TiNi2 in P63/mmc, Co substituting for Ni (site 1 of 2), 1 in 24 by r2SCAN meta-GGA -> energy of substitution 0.4 eV
RuNi3Sr2Ge4 in C222 by SOGGA -> electronic DOS in a window of about ±0.4 eV centered on the Fermi energy 0.553 states/eV per atom
Ga6Y2La in R-3m by DFT (PBEsol) -> polycrystalline longitudinal sound velocity 4.941 km s⁻¹, aggregate shear-wave velocity VS 3.006 km s⁻¹, Debye temperature derived from elastic moduli 357.3 K
Zr2Hf2S5Te3 in P1, Te_S (q = 0) defect (site 4 of 5), 24-atom cell by r2SCAN+rVV10+SOC -> electronic DOS in a window of about ±0.4 eV centered on the Fermi energy 0.154 states/eV per atom
Cd2RaP2 in I4/mmm, (1 0 0) surface, 8.5 Å film by sX-LDA -> valence band maximum below the vacuum level 3.9 eV
In2Co in I4/mcm, (1 0 1) surface, 4.2 Å film by r2SCAN meta-GGA -> theoretical smallest valence-to-conduction band gap at the same k-point 0.249 eV
InTi3S6 in R-3, Sc_In defect, 1 in 4 by DFT (PBEsol) (remark: doubtful) -> electronic DOS in a window of about ±0.4 eV centered on the Fermi energy 0.511 states/eV per atom
AgZr4Hf in P4/mmm, (1 1 0) surface, 4.4 Å film by r2SCAN+rVV10 -> electronic DOS in a window of about ±0.2 eV centered on the Fermi energy 1.063 states/eV per atom